PET-OMAD-S (machine-learned potential) run on monoclinic ordered CsI₀.₅Br₁.₅ (#8) finished: volume = 46.6 A^3/atom
PBEsol run on triclinic Ga₅AlPSb₅ (#1), substitutional Sn on the Sb site (site 5 of 5), 1/10 substitution finished: ΔE_sub = 0.78 eV
BEEF-vdW run on Ta4PtNi (P4/mcc) (remark: doubtful: it includes the strain energy of another functional's geometry) finished: formation energy from the elements = -0.27 eV atom⁻¹
r2SCAN+rVV10 run on orthorhombic W₂TiMoSe₈ (#25) finished: a = 3.331 angstrom, b = 12.98 angstrom, lattice constant c = 5.818 angstrom
HSE06+D3(BJ) run on ErSCl (Pmmn) finished: largest on-site spin moment = 2.957 Bohr magnetons
HSEsol run on cubic CsYbBr₃ (#221), substitutional I on the Br site, 1/24 substitution (remark: 4f levels left out) finished: calculated maximum gap around the Fermi energy = 5.345 eV, calculated gap between the highest occupied and lowest unoccupied levels = 5.345 eV
HSE06 run on tetragonal TiNi₂Ga (110) surface (#123), thickness t = 8.5 Å finished: average DOS within approximately ±0.2 eV of the Fermi level = 0.456 states/eV per atom
HSE06 run on tetragonal Sr₂MgAu (#123) (remark: doubtful) finished: avg. Fermi velocity vF = 4.740 10⁵ m/s
PBEsol run on monoclinic AgMnBr₃ (#12), neutral Ag monovacancy, supercell size: 30 atoms finished: total magnetic moment per cell = 29 Bohr magnetons, largest on-site spin moment = 4.381 Bohr magnetons
r2SCAN run on tetragonal CeRh₂Ge₂ (100) surface (#139), thickness t = 4.1 Å finished: average DOS within approximately ±0.2 eV of the Fermi level = 1.210 states/eV per atom
PBEsol run on RbLiSnBr5Cl (P1) finished: formation energy referenced to the P312 phases of RbLiSnCl₆ and RbLiSnBr₆ = -0.251 meV/atom
r2SCAN run on tetragonal CeCo₂Ge₂ (#139) (remark: doubtful: it includes the strain energy of another functional's geometry) finished: formation energy from the elements = -0.55 eV atom⁻¹
LDA run on Sb2SSe2 (R-3m) finished: softest optical mode frequency at q = 0 (negative if unstable) = 57.27 cm⁻¹
r2SCAN run on orthorhombic Pd₁₃Au₃ (#38) finished: average DOS within approximately ±0.4 eV of the Fermi level = 1.470 states/eV per atom
N12 run on hexagonal Y₂Ni₃Cu (10-10) surface (#194), thickness t = 8.8 Å finished: average DOS within approximately ±0.2 eV of the Fermi level = 0.700 states/eV per atom
PBEsol run on Mg3TiRh4 (P4/mmm) finished: volume = 14.4 A^3/atom
HSE06 run on tetragonal BaAgSF (100) surface (#129), thickness t = 8.4 Å finished: avg. NN distance rNN = 2.529 angstrom, separation of the film's two opposite outermost atomic planes = 6.567 angstrom, minimum atomic pair distance r_min = 2.441 angstrom
r2SCAN run on Ir₃Co, film, in (100) orientation,, about 8 Å thick, with iron in place of the outermost cobalt (remark: doubtful) finished: workfunction = 5.19 eV
PBEsol run on Co2PtCu2 (Immm) finished: average DOS within approximately ±0.2 eV of the Fermi level = 0.881 states/eV per atom, spin polarization near the Fermi level = -56.29 %, largest on-site spin moment = 1.667 Bohr magnetons
r2SCAN run on tetragonal ZrTa₂Ir₉ (#123), neutral Ir monovacancy (site 4 of 4), 24-atom cell, chemical potentials of the pure elements finished: formation energy = 3.12 eV
HISS+SOC run on monoclinic Ca₂ScSbO₆ (010) surface (#14), thickness t = 5.6 Å finished: calculated Eg (direct) = 4.915 eV
r2SCAN run on cubic CuSbTe (#198), substitutional P on the Te site, 1/8 substitution finished: average DOS within approximately ±0.4 eV of the Fermi level = 0.451 states/eV per atom
r2SCAN run on monoclinic YRh₂Pt (#12), substitutional Co on the Pt site (site 1 of 2), 1/9 substitution finished: ΔE_sub = 1.62 eV
HSE06 run on rhombohedral Au₂Sn₃ (#167), substitutional Ag on the Au site, 1/12 substitution finished: ΔE_sub = 0.64 eV